Simulation summary

ordered Hf<sub>0.5</sub>Zr<sub>0.5</sub>O<sub>2</sub> (space group Pc, #7), Al–La defect pair (Al<sub>Zr</sub>–La<sub>Zr</sub>), polar orthorhombic phase, Hf and Zr in alternate (001) planes, charge -2, atom: O with 1 Al at 1.85 Å, 1 Hf at 2.03 Å and 1 La at 2.30 Å, 1.8 Å from the defect | PBEsol ΔSCF on r2SCAN geometries (remark: such values missed their lab check) | O 1s binding energy shift with respect to the corresponding site in the pristine bulk -0.52 eV | O 1s BE shift referenced to the mean over O sites in the pristine host -0.74 eV
gas-phase formation of MoH<sub>2</sub>(O)<sub>2</sub> and HCl from MoH(O)<sub>2</sub>Cl and H<sub>2</sub> by protonolysis | collision-limit rate theory on r2SCAN-D4//ωB97X-D3(BJ) (remark: the same calculation in ωB97M-V missed its lab check on rates; no saddle was found, and the real rate may be far lower) | upper bound on log10(k<sub>∞</sub>/cm³ molecule⁻¹ s⁻¹) at 100 °C -29.7 | upper bound on log10(k<sub>∞</sub>/cm³ molecule⁻¹ s⁻¹) at 200 °C -25.2 | upper bound on log10(k<sub>∞</sub>/cm³ molecule⁻¹ s⁻¹) at 300 °C -22.3 | upper bound on log10(k<sub>∞</sub>/cm³ molecule⁻¹ s⁻¹) at 400 °C -20.3
α-cristobalite SiO2(101) with 4.9 Cl per nm², etch step (*O)3SiCl + HCl(g) → (*O)2SiCl2 + *OH (HCl breaking the Si-O back bond), 1.63 nm² cell | HSE06-D3(BJ)//r2SCAN+rVV10 with a ωB97M-V cluster correction (remark: not checked against measurements) | ΔE<sub>ads</sub> prior to reaction (< 0 when bound) -0.19 eV | energy change on forming the product from the separated reactants 0.86 eV
wurtzite ZnO (space group P63mc), N on O's site next to a vacancy of Zn, charge +1, C1 symmetry, local vibrational mode: the 3rd highest of 3, in a phonon gap | r2SCAN (remark: its lab check passed, but had no case like this; the defect's name may not fit its relaxed structure) | harmonic vibrational frequency 313 1/cm | harmonic wavenumber after ¹⁴N → ¹⁵N isotopic substitution at the defect N atom 305 1/cm | harmonic wavenumber ν̃ with a nearby oxygen-16 atom replaced by oxygen-18 311 1/cm
unsupported 8-cation-layer (101) slab cleaved from ferroelectric o-ZrO<sub>2</sub> (Pca21), polar axis c, with 3 × (O replaced by 2 F) on each face per 37 Å² cell | r2SCAN+rVV10 (remark: not checked against measurements; it may have no barrier to the lower form; only metastable) | average F–cation bond length for F coordinated by 4 cations in the film interior 2.39 Å | mean q<sub>Bader</sub> of F (4 cation neighbours, interior of the film) -0.81 e
amorphous ternary oxide containing indium and gallium in a mole ratio of 3 to 1, O atom (bonded to 3 In and 1 Ga; 3.86 Å from the defect) at an O vacancy (charge +2; the missing O was bonded to 2 In and 1 Ga; nearest metals Ga at 2.0 Å, In at 2.5 Å, In at 3.0 Å, In at 3.2 Å and Ga at 3.4 Å) | r2SCAN (remark: such values missed their lab check; a learned potential made the glass; includes a lasting rearrangement of the glass) | ¹⁷O QCC (C_Q) 2.68 MHz | η<sub>Q</sub> 0.84
hafnon (HfSiO<sub>4</sub>), P–vacancy defect pair (P<sub>Si</sub>–V<sub>O</sub>), charge 0, spin 1/2, about Cs symmetry, nucleus: Hf with 7 O at 2.11 to 2.26 Å, with the most spin | DD-PBE0 on HSE06 geometries (remark: hardly checked against measurements for such a metal; this charge is never the stable one; the orbital term is left out, and may be large; the isotropic part lacks core polarization) | isotropic hyperfine coupling constant of ¹⁷⁷Hf 90.3 MHz | ¹⁷⁷Hf dipolar HFC A<sub>dip</sub> (A∥ = A<sub>iso</sub> + 2A_dip) 11.0 MHz
the reaction cyclo[CH2CH2CH2CH2CH]* → cyclo[CH2CH2CH2CHCH]* + H* on Al/Ru-terminated RuAl(110) | optB88-vdW//rev-vdW-DF2 (remark: not checked against measurements) | surface reaction energy ΔE, each adsorbate in its own cell -0.44 eV
bare amorphous HfO2, ligand transfer O* + BF3 → O-BF2* + F*, which hands F to a top Hf atom (originally bonded to 5 O), 1.19 nm² cell | r2SCAN+rVV10 (remark: not checked against measurements; a ligand has nearly transferred in the adsorbed state; one patch of a glass that a learned potential made) | ΔE<sub>ads</sub> before reaction (negative if bound) -2.42 eV
α-quartz GeO<sub>2</sub> (space group P3<sub>1</sub>21, #152), B atom occupying a Ge lattice site (B<sub>Ge</sub>), net spin 1 μB at charge 0 and 0 μB at charge -1 | DD-r2SCAN (remark: such values missed their lab check) | vertical emission energy for recombination of a conduction band electron with the defect in charge state 0 1.99 eV | vertical absorption energy for exciting an electron from the defect at charge -1 to the conduction band 5.98 eV | vertical photoluminescence energy for hole capture at charge -1 1.84 eV | vertical optical ionization energy, hole to the valence band, initial charge state 0 5.84 eV
clean W(110), one impact of a neutral 50 eV Ar atom, incident along the normal, on a line that passes 1.57 Å from W at the top and 1.69 Å from W at the top, slab at 0 K, depths below the host's highest atom, negative above it | r2SCAN molecular dynamics (remark: one trajectory, not a mean) | projectile depth after 28.2 fs -0.11 Å | projectile depth after 34.9 fs 0.51 Å | projectile depth after 39.4 fs 0.79 Å | projectile depth after 49.1 fs 0.44 Å | projectile depth after 67.7 fs -0.82 Å | projectile depth after 92.3 fs -2.76 Å
C (space group Fd-3m, #227), substitutional Fe atom (Fe<sub>C</sub>), charge -1, spin 1/2, about C3v symmetry, nucleus: C with 4 C at 1.49 to 1.55 Å, 2.64 Å from the atom with the most spin, mean of 3 alike | r2SCAN on HSE06 geometries (remark: in a test radical the isotropic part was over 25% off the all-electron value) | ¹³C isotropic hyperfine parameter a<sub>iso</sub> 17.6 MHz | ¹³C anisotropic hyperfine parameter b (A∥ = a + 2b) 1.86 MHz